Simulation summary

| compound | system | functional | result |
|---|---|---|---|
| second transition state in the aqueous cleavage of the Si-H bond of Si-H at a corner of a ten-atom cage cut from silicon and capped with H, as on a (111) face (a cluster model of silicon) by water (helped by NH3) | 3 further explicit waters, etchant at 1 mol/L, associative path; at this point: Si-H breaks | ωB97M-V/SMD//B3LYP-D4 | Si(central)–H(leaving) Wiberg index 0.18; net atomic charge of the silicon centre from intrinsic atomic orbitals 0.53 e; IAO charge on the leaving H -0.46 e |
| the second transition state in the aqueous cleavage of the Si-H bond of SiF3-H by F⁻ with NH4⁺ | 3 further explicit waters, etchant at 1 mol/L, its parts already together, associative path; at this point: Si-O forms | ωB97M-V/SMD//B3LYP-D4 | Si(central)–H(leaving) Wiberg index 0.82; net atomic charge of the silicon centre from intrinsic atomic orbitals 1.79 e; IAO charge on the leaving H -0.26 e; WBI of the forming Si–O bond 0.08 |
| first transition state in the aqueous cleavage of the Si-H bond of Si(SiH3)2(OH)-H (a cluster model of silicon) by NH2O⁻ | 3 further explicit waters, etchant at 1 mol/L, associative path; at this point: Si-O forms and H transfer | ωB97M-V/SMD//B3LYP-D4 | Si(central)–H(leaving) Wiberg index 0.83; net atomic charge of the silicon centre from intrinsic atomic orbitals 0.72 e; IAO charge on the leaving H -0.23 e; WBI of the forming Si–O bond 0.19 |
| first intermediate in the aqueous oxidation of the Si-H bond of SiH2(OH)-H by peracetic acid | 3 further explicit waters, etchant at 1 mol/L, multistep oxidation; at this point: adduct | ωB97M-V/SMD//B3LYP-D4 | Si(central)–H(leaving) Wiberg index 0.87; net atomic charge of the silicon centre from intrinsic atomic orbitals 1.01 e; IAO charge on the leaving H -0.23 e |